With GGA-PBEsol, we obtain for the band of the Si-O stretch of O bonded to Mo and Si (mixed with the symmetric Mo-O stretch of O bonded to Mo and Si; one mode per cell) at the reacting site after the step O-H* + O-MoCl4* → (O)2MoCl3* + HCl (earlier: MoCl5 binds at O-H and loses Cl as HCl) on amorphous SiO2 with 4.1 OH per nm² (1.5 nm² cell) (remark: such values missed their lab check in r2SCAN+rVV10; one small patch, and a learned potential made the glass; the product may have lower forms) a harmonic frequency of 1030 1/cm. Calculations on the band of the twist of SiH2 bonded to Cl and Sn (one mode per cell) at the reacting site after the step SiH2Cl2(g) → SiH2Cl* + Cl* (at the two atoms of one dimer (bare Si and bare Sn)) on otherwise H-covered Si(001)-2×1 (2.4 nm² cell) with rev-vdW-DF2 (remark: the product may have lower forms) yield a harmonic frequency of 653 1/cm. Calculations on the band of the Si-N stretch of NH2 bonded to Si (mixed with the motion of the slab's own bonds; one mode per cell) at the reacting site before the step N-H* + SiH3(NiPr2) → N-SiH3* + HNiPr2 on β-Si₃N₄(0001) with NH₂ and NH coverages of 6.0 and 6.0 nm⁻² (1.5 nm² per periodic cell) with rev-vdW-DF2 (remark: such values missed their lab check in r2SCAN+rVV10) yield a harmonic frequency of 813 1/cm.